DFT results

B-Nb2O5 (C2/c), Mg on Nb's site by DD-RSH-CAM → zero phonon line (electron capture at charge -2) 2.69 eV, relaxation energy (electron capture at charge -2) 2.12 eV, mean phonon energy (electron capture at charge -2) 56 meV, lower bound on the Huang Rhys factor (electron capture at charge -2) 37.5, classical barrier to nonradiative capture (electron capture at charge -2) 0.04 eV
carbon (Fd$\bar{3}$m), K$_{C}$ by r²SCAN with HSE06 band edges → zero phonon line (electron capture at charge +1) 3.03 eV, relaxation energy (electron capture at charge +1) 0.21 eV, mean phonon energy (electron capture at charge +1) 73 meV, lower bound on the Huang Rhys factor (electron capture at charge +1) 2.9, classical barrier to nonradiative capture (electron capture at charge +1) 9.32 eV, emission width at 300 K (electron capture at charge +1) 0.31 eV
4H-silicon carbide, Rh$_{Si}$, substitutional site 2b, coordination number 4 with C ligands, mean bond length at the site 1.89 Å by HSE06 → zero phonon line (hole capture at charge 0) 1.58 eV, relaxation energy (hole capture at charge 0) 0.33 eV, mean phonon energy (hole capture at charge 0) 86 meV, lower bound on the Huang Rhys factor (hole capture at charge 0) 3.8, classical barrier to nonradiative capture (hole capture at charge 0) 1.18 eV, emission peak if radiative (hole capture at charge 0) 1.25 eV
tetragonal perovskite lead titanate, C$_{i}$ by DD-RSH-CAM (remark: a lower state may be missing; this method missed its lab check on levels) → zero phonon line (hole capture at charge +3) 2.46 eV, relaxation energy (hole capture at charge +3) 1.20 eV, mean phonon energy (hole capture at charge +3) 88 meV, lower bound on the Huang Rhys factor (hole capture at charge +3) 13.5, classical barrier to nonradiative capture (hole capture at charge +3) 0.33 eV, emission peak if radiative (hole capture at charge +3) 1.26 eV
ScAl$_7$N$_8$ (Cm), Cr$_{Sc}$, atomically ordered alloy by DD-RSH-CAM (remark: this method missed its lab check on levels) → zero phonon line (electron capture at charge +1) 3.24 eV, relaxation energy (electron capture at charge +1) 1.01 eV, mean phonon energy (electron capture at charge +1) 96 meV, lower bound on the Huang Rhys factor (electron capture at charge +1) 10.6, classical barrier to nonradiative capture (electron capture at charge +1) 1.24 eV, emission peak if radiative (electron capture at charge +1) 2.23 eV
rhombohedral barium titanate (R3m), In$_{Ba}$ by DD-RSH-CAM (remark: a charge may not be stable; this method missed its lab check on levels) → zero phonon line (hole capture at charge 0) 3.37 eV, relaxation energy (hole capture at charge 0) 1.22 eV, mean phonon energy (hole capture at charge 0) 45 meV, lower bound on the Huang Rhys factor (hole capture at charge 0) 27.5, classical barrier to nonradiative capture (hole capture at charge 0) 0.94 eV, emission peak if radiative (hole capture at charge 0) 2.14 eV
α-arsenic telluride, Sn$_{Te}$, at the 4i position with 3 As nearest neighbours at 2.80 Å on average by HSE06 (remark: a charge may not be stable; this method missed its lab check on levels) → zero phonon line (hole capture at charge -1) 0.45 eV
CuAu-I GaAlAs$_2$, W$_{Al}$, atomically ordered alloy by DD-RSH-CAM → zero phonon line (hole capture at charge 0) 1.18 eV, relaxation energy (hole capture at charge 0) 0.09 eV, emission peak if radiative (hole capture at charge 0) 1.09 eV, emission width at 300 K (hole capture at charge 0) 0.16 eV
YAG garnet, La$_{Al}$, at the 16a Wyckoff position with 6 O nearest neighbours, average distance 1.92 Å by DD-RSH-CAM (remark: the carriers may be the host's own) → zero phonon line (electron capture at charge +1) 6.51 eV, relaxation energy (electron capture at charge +1) 1.79 eV, mean phonon energy (electron capture at charge +1) 64 meV, lower bound on the Huang Rhys factor (electron capture at charge +1) 28.0, classical barrier to nonradiative capture (electron capture at charge +1) 3.09 eV, emission peak if radiative (electron capture at charge +1) 4.71 eV
wurtzite ZnO (P63mc), As on O's site by r²SCAN with HSE06 band edges (remark: this method missed its lab check on levels) → zero phonon line (hole capture at charge -1) 2.00 eV, relaxation energy (hole capture at charge -1) 0.52 eV, mean phonon energy (hole capture at charge -1) 49 meV, lower bound on the Huang Rhys factor (hole capture at charge -1) 10.7, classical barrier to nonradiative capture (hole capture at charge -1) 1.04 eV, emission width at 300 K (hole capture at charge -1) 0.44 eV
InAl$_3$P$_4$ (P$\bar{4}$3m), Ag$_{Al}$, atomically ordered alloy by HSE06 → zero phonon line (electron capture at charge -1) 1.18 eV, relaxation energy (electron capture at charge -1) 0.17 eV, mean phonon energy (electron capture at charge -1) 35 meV, lower bound on the Huang Rhys factor (electron capture at charge -1) 4.9, classical barrier to nonradiative capture (electron capture at charge -1) 1.46 eV, emission peak if radiative (electron capture at charge -1) 1.00 eV
2H-MoS2 (P63/mmc), As on Mo's site by HSE06 (remark: this method missed its lab check on levels) → zero phonon line (electron capture at charge 0) 1.14 eV, relaxation energy (electron capture at charge 0) 0.02 eV, emission peak if radiative (electron capture at charge 0) 1.12 eV, emission width at 300 K (electron capture at charge 0) 0.08 eV
Pb2ZrTiO6 (R3m), interstitial Mo by DD-RSH-CAM (remark: a lower state may be missing; this method missed its lab check on levels) → zero phonon line (electron capture at charge +4) 2.25 eV, relaxation energy (electron capture at charge +4) 1.09 eV, emission peak if radiative (electron capture at charge +4) 1.16 eV, emission width at 300 K (electron capture at charge +4) 0.68 eV
gallium antimonide, P$_{Ga}$ by HSE06 (remark: an unsure finite-size correction) → zero phonon line (hole capture at charge 0) 0.51 eV
A-type lanthanum oxide, N$_{O}$, Wyckoff 1a site, coordinated by 6 La and 6 O, mean neighbour distance 2.94 Å by DD-RSH-CAM (remark: this method missed its lab check on levels) → zero phonon line (hole capture at charge -1) 3.16 eV, relaxation energy (hole capture at charge -1) 0.94 eV, mean phonon energy (hole capture at charge -1) 44 meV, lower bound on the Huang Rhys factor (hole capture at charge -1) 21.3, classical barrier to nonradiative capture (hole capture at charge -1) 1.30 eV, emission peak if radiative (hole capture at charge -1) 2.21 eV
HZO (P2$_1$), Bi$_{Zr}$, atomically ordered alloy by r²SCAN with HSE06 band edges (remark: this method missed its lab check on levels) → zero phonon line (electron capture at charge +1) 3.76 eV, relaxation energy (electron capture at charge +1) 0.97 eV, mean phonon energy (electron capture at charge +1) 75 meV, lower bound on the Huang Rhys factor (electron capture at charge +1) 13.0, classical barrier to nonradiative capture (electron capture at charge +1) 2.01 eV, emission width at 300 K (electron capture at charge +1) 0.67 eV
magnesium oxide, N$_{i}$ by HSE06 (remark: a lower state may be missing; this method missed its lab check on levels) → zero phonon line (hole capture at charge -1) 3.85 eV, relaxation energy (hole capture at charge -1) 1.62 eV, mean phonon energy (hole capture at charge -1) 90 meV, lower bound on the Huang Rhys factor (hole capture at charge -1) 18.1, classical barrier to nonradiative capture (hole capture at charge -1) 0.76 eV, emission peak if radiative (hole capture at charge -1) 2.23 eV
beta-Si3N4 (P63/m), interstitial Au by HSE06 (remark: a lower state may be missing; a charge may not be stable; this method missed its lab check on levels) → zero phonon line (hole capture at charge 0) 3.30 eV, relaxation energy (hole capture at charge 0) 0.88 eV, mean phonon energy (hole capture at charge 0) 73 meV, lower bound on the Huang Rhys factor (hole capture at charge 0) 12.1, classical barrier to nonradiative capture (hole capture at charge 0) 1.66 eV, emission peak if radiative (hole capture at charge 0) 2.42 eV
wurtzite beryllium oxide (P6$_3$mc), Li$_{Be}$ by HSE06 (remark: a lower state may be missing; not checked against measurements) → zero phonon line (electron capture at charge 0) 8.76 eV, relaxation energy (electron capture at charge 0) 1.36 eV, mean phonon energy (electron capture at charge 0) 106 meV, lower bound on the Huang Rhys factor (electron capture at charge 0) 12.9, classical barrier to nonradiative capture (electron capture at charge 0) 10.02 eV, emission peak if radiative (electron capture at charge 0) 7.39 eV
zinc selenide, W$_{i}$ by HSE06 (remark: a lower state may be missing; this method missed its lab check on levels) → zero phonon line (hole capture at charge +1) 1.55 eV, relaxation energy (hole capture at charge +1) 0.30 eV, mean phonon energy (hole capture at charge +1) 23 meV, lower bound on the Huang Rhys factor (hole capture at charge +1) 13.3, classical barrier to nonradiative capture (hole capture at charge +1) 1.30 eV, emission peak if radiative (hole capture at charge +1) 1.25 eV
2H-tungsten diselenide (P6$_3$/mmc), Er$_{W}$ by r²SCAN+rVV10 with HSE06 band edges (remark: the carriers may be the host's own; this method missed its lab check on levels) → zero phonon line (electron capture at charge 0) 1.07 eV, relaxation energy (electron capture at charge 0) 0.04 eV, emission width at 300 K (electron capture at charge 0) 0.10 eV
indium gallium zinc oxide (R3m), Ba$_{In}$ by HSE06 (remark: not checked against measurements) → zero phonon line (electron capture at charge 0) 2.72 eV, relaxation energy (electron capture at charge 0) 0.86 eV, mean phonon energy (electron capture at charge 0) 44 meV, lower bound on the Huang Rhys factor (electron capture at charge 0) 19.6, classical barrier to nonradiative capture (electron capture at charge 0) 1.01 eV, emission peak if radiative (electron capture at charge 0) 1.86 eV
alpha-aluminum fluoride (R$\bar{3}$c), La$_{Al}$ by DD-RSH-CAM → zero phonon line (electron capture at charge +1) 11.70 eV, relaxation energy (electron capture at charge +1) 3.90 eV, emission peak if radiative (electron capture at charge +1) 7.80 eV, emission width at 300 K (electron capture at charge +1) 1.14 eV
boron nitride (F$\bar{4}$3m), Mg$_{B}$ by HSE06 (remark: not checked against measurements) → zero phonon line (electron capture at charge 0) 4.97 eV, relaxation energy (electron capture at charge 0) 0.43 eV, mean phonon energy (electron capture at charge 0) 138 meV, lower bound on the Huang Rhys factor (electron capture at charge 0) 3.1, classical barrier to nonradiative capture (electron capture at charge 0) 12.09 eV, emission peak if radiative (electron capture at charge 0) 4.54 eV